Simulation summary

Q: What does MS-B86bl give for Cd2SiO4(001) (#70) (14.8 Å film)?
A: The electron affinity (EA) is 4.89 eV.

Task: estimate the r2SCAN+rVV10 result for a 2D form of Y2GeCl2 (#164) (1 layer).
Answer: electron affinity (EA) 4.08 eV

Task: estimate the DFT-PBEsol result for the (100) surface of In3Al2Sb5 (I-4m2) (4.5 Å film).
Answer: electron affinity (EA) 4.00 eV

Task: estimate the DFT-PBEsol result for the (010) surface of Cs2BaI4 (C2/m) (12.7 Å film).
Answer: electron affinity (EA) 2.29 eV